| compound | symmetry | case | functional | remark | result |
|---|---|---|---|---|---|
| Sc(Me-amd)3 adsorbed on Al/Sc-terminated Al3Sc(111) precovered with 2.0 Me-amd per nm² | - | 2.03 nm² cell, Me-amd: N,N'-dimethylacetamidinate | RPBE//rev-vdW-DF2 | the same calculation in rev-vdW-DF2 missed its lab check on clean surfaces | surface binding energy of the adsorbate, Eb (negative if bound) 0.53 eV |
| amorphous 1:3:2 indium-gallium-zinc oxide | - | Ga atom (bonded to 4 O; to 6 O without the defect; 2.25 Å from the defect) at an O vacancy with one H 2.5 Å away (charge -1; as H on metal; the missing O was bonded to 2 In, 1 Ga and 1 Zn; the metals nearest to the vacant site are In at 1.8 Å, In at 1.9 Å, Ga at 2.3 Å, Zn at 2.5 Å and Zn at 3.7 Å) | HSE06 on r2SCAN geometries | such values missed their lab check; a learned potential made the glass; metals trap two of the electrons, and in HSE06 such forms are almost never as stable as charge +1 | ⁷¹Ga quadrupolar coupling constant C_Q 30.5 MHz |
| a bilayer of PtSSe (S-Pt-Se from the bottom) on HfS2 in AbC CbA stacking | - | sites lettered from the bottom, anions in capitals, strained to a common lattice | rev-vdW-DF2 | not checked against measurements; sensitive to the choice of valence shells | relative stacking energy (AbC AcB set to zero) 78.78 meV per unit cell; d_int (distance between the layers' facing atomic planes) 3.526 Å |
| reactant complex of the gas-phase abstraction Rh(EtCp)(chd) + OH → Rh(cyclo[C(CH2CH2)CHCHCHCH])(chd) + H2O | - | doublet; chd: 1,3-cyclohexadiene | PBE0-D3(BJ)//ωB97X-D3(BJ) | not checked against measurements | enthalpy at 298 K with respect to the infinitely separated reactants -68.3 kJ/mol |
| GaN(0001), with H on three in four of the top Ga atoms | - | recoil ejection of N from the surface, N bonded to 4 Ga atoms of the slab and 2.31 Å lower than the highest atom, initial velocity along the outward normal, 1.05 nm² supercell, T = 0 K | r2SCAN meta-GGA | on a coarse k-mesh that may miss the band edges | calculated Eg (slab, before recoil) 2.70 eV |
| SiO2 on 4H-SiC(0001) and (000-1) (model 4) | - | added O atom (bonded to 1 H at 0.96 Å and 1 C at 1.40 Å with an angle of 110°; 0.5 Å into the amorphous SiO2 from the interface at the Si face (0001) of 4H-SiC) at a regular C-C bond with added O (charge 0; 0.5 Å into the 4H-SiC from the interface at the Si face (0001) of 4H-SiC) in a stack | r2SCAN ΔSCF on HSE06 geometries | atoms' shifts narrowly missed their lab check; one small model of the interface; a bond of the stack has broken; the named bond stays whole, and another breaks | ΔEB(O 1s) referenced to the average line position inside the a-SiO2 layer without the defect -0.36 eV |
| wurtzite ZnO | P63mc | Mn on Zn's site, charge 0, spin 5/2, about C3v symmetry, nucleus: Zn with 4 O at 1.97 to 1.98 Å, 3.22 Å from the atom with the most spin, mean of 3 alike | HSE06 hybrid DFT | the isotropic part lacks core polarization | ⁶⁷Zn principal hyperfine coupling constant (smallest in magnitude) 0.22 MHz; zinc-67 hyperfine interaction along the principal axis of intermediate coupling strength 0.36 MHz; largest-magnitude principal value of the ⁶⁷Zn hyperfine tensor 0.68 MHz |
| hydroxylated α-cristobalite SiO2(101) (single silanols, 4.9 OH/nm²) | - | reaction O-BF2* + H2O → O-BF(OH)* + HF (co-reactant's ligand exchange; following O-H* + BF3 → O-BF2* + HF; the grafted B is bonded to one O of the surface), calculated in a cell of 1.63 square nanometers | r2SCAN+rVV10 | charges from the smooth valence density | effective Bader charge at the TS geometry of the B atom taking part in the reaction 2.45 e; effective Bader charge at the TS geometry of the F atom taking part in the reaction -0.80 e |
| H-covered 4H-SiC(0001) with one adatom bound to each topmost Si | - | etch step (*C)3Si• + HF(g) → (*C)3SiF + H(g) (the dangling bond taking F from HF), computational cell spanning 0.98 nm² in the surface plane | transition-state theory on HSE06-D3(BJ)//r2SCAN+rVV10 with a ωB97M-V cluster correction | r2SCAN+rVV10 missed its lab check on barriers; a lower path may exist; on the hexagonally stacked one of this polytype's two terraces; semilocal DFT tends to lower or remove radicals' barriers | log10 of the rate of passage through the TS in s⁻¹ per free site from the gas-phase reactant at 1 Torr and 25 °C -8.4; log10 of the rate of passage through the TS in s⁻¹ per free site from the gas-phase reactant at 1 Torr and 250 °C -3.3; log10 of the rate of passage through the TS in s⁻¹ per free site from the gas-phase reactant at 1 Torr and 600 °C -0.4; log10 of the rate constant in s⁻¹ for passage from the adsorbed state through the TS at 25 °C -1.4 |
| a-InGaO (In:Ga = 1:2) | - | O atom (bonded to 1 In and 2 Ga at 1.79 to 2.11 Å), non-defective cell, melt-quench realization 7 | r2SCAN with semicore states | such values missed their lab check; a learned potential made the glass | C_Q(¹⁷O) 5.53 MHz |
| gaseous Mg(Me-amd) | - | name: (N,N'-dimethylacetamidinato)magnesium | ωB97M-V//ωB97X-D3(BJ) | not checked against measurements | adiabatic EA 0.55 eV |
| reaction Cu(acac)* → Cu* + acac* on Al/Cu-terminated θ-CuAl2(101) | - | acac: acetylacetonate | RPBE//rev-vdW-DF2 | the surface itself rearranges; no saddle, as the path falls straight to the products; the top lies below the separated reactants or products | energy of the highest point on the proposed path relative to the adsorbed reactant -0.03 eV |
| amorphous In-Zn oxide (In:Zn = 1:2) | - | O atom (bonded to 2 In and 2 Zn; 2.75 Å from the defect) at an O vacancy (charge 0; the missing O was bonded to 3 In and 2 Zn; nearest metals Zn at 1.6 Å, In at 1.9 Å, In at 2.4 Å, Zn at 2.4 Å and In at 2.7 Å) | HSE06 on r2SCAN geometries | such values missed their lab check; a learned potential made the glass; includes a lasting rearrangement of the glass | C_Q(¹⁷O) 1.68 MHz |
| beta-gallium oxide | - | indium atom occupying a gallium lattice site complexed with a zirconium atom occupying a gallium lattice site (In_Ga–Zr_Ga), charge +1, on the Ga site with 6 O at 1.94 to 2.07 Å, atom: Zr with 6 O at 2.02 to 2.19 Å, part of the defect | r2SCAN meta-GGA | - | QTAIM atomic charge of Zr in the ground state 2.67 e |
| zinc blende gallium arsenide | No. 216 | silicon atom occupying an arsenic lattice site complexed with an arsenic monovacancy (Si_As–V_As), charge +2, Cs symmetry, local vibrational mode: the highest of 3, mainly a stretch of Ga-Si | PBEsol at r2SCAN's lattice | - | vibrational wavenumber in the harmonic approximation using a cell with 64 sites and a single k point 413 cm^-1 |
| polar orthorhombic ZrO2 (space group Pca2_1) with 6.25% of the cations replaced by Mg and 12.5% by Nb | - | no applied stress, one SQS realization with cell contents Zr26Nb4Mg2O64 | r2SCAN+rVV10 | - | mean strain-clamped static permittivity, electronic plus ionic 27.1; κ along the long axis a (static, fixed strain) 22.7; ε22(0), electronic plus ionic, at fixed strain 29.0; static dielectric tensor component ε33 at fixed strain, with 3 along the polar axis c 29.6 |